Calculated properties

(1 0 1)-oriented Sr₅Ca surface (P4/mmm, #123), 13.2 Å slab by r²SCAN → surface energy 0.4 J m-2
(112̄0)-oriented Zr₂PtPdGa₂ surface (P6̄m2, #187), 4.5 Å slab by optPBE-vdW (remark: doubtful: it includes the strain energy of another functional's geometry) → surface energy 1.6 J m-2
(1 0 0)-oriented SrMgPdSi₂ surface (I4̄m2, #119), 4.2 Å slab by r2SCAN+rVV10 → surface energy 1.1 J m-2
Y3AuAl3Si2 (P-62m), (10-10) surface, 12.0 Å film by mBEEF (remark: doubtful: it includes the strain energy of another functional's geometry) → surface energy 1.0 J m-2
(0 0 1)-oriented ZrCoGe surface (Pnma, #62), 14.3 Å slab by PBEsol → surface energy 2.6 J m-2
In5Se (Cm), (010) surface, 3.8 Å film by MACE-MPA-0 (machine-learned potential) (remark: doubtful: the cells may differ in a second way, such as a distortion that only some of them made, so their differences needn't come from the stated change) → surface energy 0.3 J m-2
(1 0 0)-oriented KCd₂F₅ surface (Immm, #71), 7.0 Å slab by SevenNet-0 (machine-learned potential) → surface energy 0.3 J m-2
GeO2 (Pna21), (100) surface, 5.2 Å film by WC (remark: doubtful: it includes the strain energy of another functional's geometry) → surface energy 0.5 J m-2
(112̄0)-oriented CoPt₂Cu₂ surface (R3m, #160), 8.0 Å slab by MACE-MPA-0 (machine-learned potential) → surface energy 1.8 J m-2
TiIr5 (Cmmm), (100) surface, 7.6 Å film by rev-vdW-DF2 (remark: doubtful: it includes the strain energy of another functional's geometry) → surface energy 3.4 J m-2
(1 1 0)-oriented RuPtNi₂Al₄ surface (P4mm, #99), 4.2 Å slab by r2SCAN+rVV10 → surface energy 2.1 J m-2
(0 1 0)-oriented ordered Sc₀.₆Ga₀.₄N surface (Immm, #71), 8.9 Å slab by r²SCAN → surface energy 1.1 J m-2
(0 1 0)-oriented OsSbTe surface (P2₁/c, #14), 9.8 Å slab by optB88-vdW (remark: doubtful: it includes the strain energy of another functional's geometry) → surface energy 1.1 J m-2
(0 1 0)-oriented ordered Ga₀.₂Al₀.₈As₀.₄Sb₀.₆ surface (Cm, #8), 6.3 Å slab by r²SCAN → surface energy 0.7 J m-2
(1 0 0)-oriented ZrRhPdAl surface (I4̄m2, #119), 6.2 Å slab by AM05 (remark: doubtful: it includes the strain energy of another functional's geometry) → surface energy 2.0 J m-2
CaRhSb2 (R3m), (11-20) surface, 4.3 Å film by r²SCAN → surface energy 0.8 J m-2
MgO (P63mc), (11-20) surface, 4.9 Å film by SevenNet-l3i5 (machine-learned potential) → surface energy 1.3 J m-2; vs measured: MgO (Fm-3m): surface energy 1.2 J/m² (experimental)
(112̄0)-oriented ordered Ga₀.₅Al₀.₅P₀.₅As₀.₅ surface (P3m1, #156), 3.9 Å slab by MS2 (remark: doubtful: it includes the strain energy of another functional's geometry) → surface energy 0.7 J m-2
(1 1 0)-oriented MgHf₃N surface (Cmcm, #63), 12.5 Å slab by r²SCAN → surface energy 2.2 J m-2
(101̄0)-oriented Y₃Sb₂S surface (P3̄m1, #164), 3.6 Å slab by HSE03 (remark: doubtful: it includes the strain energy of another functional's geometry) → surface energy 1.3 J m-2
(112̄0)-oriented Mo₂AlC surface (R3m, #160), 4.5 Å slab by r²SCAN → surface energy 2.6 J m-2
(1 1 0)-oriented ScZrRuAg surface (P4mm, #99), 6.7 Å slab by HSEsol+SOC (remark: doubtful: it includes the strain energy of another functional's geometry) → surface energy 1.7 J m-2
(112̄0)-oriented LaAuO surface (R3̄m, #166), 10.1 Å slab by r²SCAN → surface energy 0.7 J m-2
(1 0 1)-oriented Rb₂VF₂Br₄ surface (I4/mmm, #139), 11.6 Å slab by r²SCAN → surface energy 0.1 J m-2
(101̄0)-oriented Zr₃Rh₂PdAl₃ surface (P6̄2m, #189), 18.5 Å slab by PBEsol → surface energy 2.2 J m-2
Ta3B2 (P4/mbm), (101) surface, 5.8 Å film by PET-OMat-S (machine-learned potential) → surface energy 3.5 J m-2
(0 0 1)-oriented Zr₂CuSi₄ surface (Cmcm, #63), 5.5 Å slab by LDA (remark: doubtful: it includes the strain energy of another functional's geometry) → surface energy 2.1 J m-2
(0 0 1)-oriented CrCo₂ surface (Cmcm, #63), 9.8 Å slab by MEAM (force field) → surface energy 1.8 J m-2
(101̄0)-oriented Hf₆Sn₂Ge surface (P6̄2m, #189), 19.6 Å slab by HSE06 (remark: doubtful: it includes the strain energy of another functional's geometry) → surface energy 2.0 J m-2
(101̄0)-oriented HfPd₃Al₂ surface (P3̄m1, #164), 7.7 Å slab by N12 (remark: doubtful: it includes the strain energy of another functional's geometry) → surface energy 1.8 J m-2
(112̄0)-oriented ordered InP₀.₇₅As₀.₂₅ surface (R3m, #160), 10.5 Å slab by MACE-MPA-0+D3(BJ) (machine-learned potential) → surface energy 0.7 J m-2
Ta4Ir5Zn (P4/mmm), (101) surface, 11.4 Å film by vdW-DF (remark: doubtful: it includes the strain energy of another functional's geometry) → surface energy 2.7 J m-2